Simulation summary

hydroxylated monoclinic HfO2(-111), with 2.3 terminal OH, 2.3 bridging OH and 2.3 H2O per nm², F atom (bonded to Hf of the surface; accepting an H bond from O) of reacted NF3 (split into FNO (with O from the slab, with no bond to the surface) and 2 × F (on Hf)), coverage 0.76 per nm² / r²SCAN ΔSCF on r²SCAN+rVV10 geometries (remark: its lab check passed, but had no case like this; other products may be lower) / F 1s core ionization energy (relative to the vacuum level of the surface with no adsorbate, calibrated using one experimental peak) 689.10 eV